Simulation summary

When Zr3Pd4Sb4 (I-42m) is calculated with MS1, the electron effective mass m* is 0.62 m₀.

When MgCuNi2C (P4/mmm) is calculated with PBEsol, the ρ is 6.525 g cm⁻³, the average distance from each atom to its closest neighbor is 2.055 Å, the lattice parameter a is 3.776 Å, the length of lattice vector c is 3.877 Å and the mean bond length between the Cu site and its 2 nearest neighbours is 1.938 Å.

We ran LDA on Co2GaGe2 (P-3m1) and found that its enthalpy of formation is -0.23 eV/atom.

We ran MACE-MPA-0 (machine-learned potential) on SrPdRuGe2 (I-4m2) and found that its G_VRH is 37.81 GPa, its modulus of elasticity (Hill average) is 96.66 GPa, its second-order elastic constant C11 is 130.6 GPa, its second-order elastic constant C12 is 45.18 GPa, its second-order elastic constant C13 is 55.08 GPa and its second-order elastic constant C33 is 89.55 GPa.

When Pb2ZrTaO6 (R3m) is calculated with r²SCAN, the ρ is 9.317 g cm⁻³, the average distance from each atom to its closest neighbor is 2.145 Å, the lattice parameter a is 5.817 Å, the length of lattice vector c is 14.28 Å and the mean bond length between the Ta site and its 6 nearest neighbours is 2.008 Å.

When AgCu2 (Immm) is calculated with PBEsol, the atomic volume is 13.2 Å³/atom.

We ran r²SCAN on SrPd2SiSb (I4mm) and found that its enthalpy of formation is -0.80 eV/atom.

We ran r²SCAN on Cd2Zn (C2/m) (same cell size and shape as Au2Zn) and found that its DOS near EF (about ±0.2 eV) is 0.282 states/eV per atom and its average electron speed at the Fermi level is 13.70 10⁵ m/s.

We ran MS-B86bl on LaScOs (P4/nmm) and found that its enthalpy of formation is -0.17 eV/atom.

We ran r²SCAN on ZrAuAl (F-43m) (remark: doubtful: two programs disagree under PBEsol) and found that its hole conductivity effective mass (directional harmonic mean) is 0.302 m₀.

When AsO2 (C2/c) is calculated with DD-RSH-CAM, the computed minimum direct energy gap is 4.287 eV.

We ran HSE06 on Y2Sc3N5 (C2/m) and found that its atomic volume is 12.6 Å³/atom.